When the Al(111)/wz-Al$_{0.67}$Sc$_{0.33}$N(0001)/Al(111) heterostructure under short-circuit conditions (8 cation planes thick, ordered alloy with zigzag chains of the rarer cation, fcc Al strained to fit the film, abrupt single-domain model, with 1 N added for each outermost cation at its top interface, polarized toward the top interface, at the interface that the polarization points toward) is calculated with r²SCAN+rVV10 (remark: not checked against measurements; an electrode reconstructed), the number of contacts per unit area between film N and electrode Al atoms is 36.2 per nm², the shortest N(film)–Al(electrode) distance is 1.89 Å, the avg. contact length, film N to electrode Al is 1.99 Å, the areal density of Al(film)–Al(electrode) contacts is 7.2 per nm², the min. Al–Al contact length, film to electrode is 2.72 Å and the mean interfacial contact distance d(Al–Al) between film and electrode is 2.72 Å. When the reaction O-H* + HfCp2Cl2 → O-Hf(C5H5)2Cl* + HCl (HfCp2Cl2 = dichlorobis(cyclopentadienyl)hafnium) at a full inhibitor layer of butanethiol (bound by BuSH + OH* → C4H9S* + H2O; 3.3 per nm²) on amorphous HfO2 with 6.7 OH per nm² (1.19 nm² cell, gas at 10 Pa) is calculated with transition-state theory on ωB97M-V//r²SCAN+rVV10 (remark: not checked against measurements; from a constrained structure, not a true saddle; one patch of a glass that a learned potential made; the products lie above the transition state; the top may be a constrained point on the way into the layer; with estimated vibrations), the lg(k/s⁻¹) for the reaction starting from the adsorbed state, 250 °C is -4.2.